| crystal | functional | remark | migration barrier of the interstitial F [eV] |
|---|---|---|---|
| fluorine diffusion in bulk body-centered cubic molybdenum | r2SCAN | this method missed its lab check | 0.22 |
| fluorine diffusion in bulk body-centered cubic tungsten | r2SCAN | this method missed its lab check | 0.37 |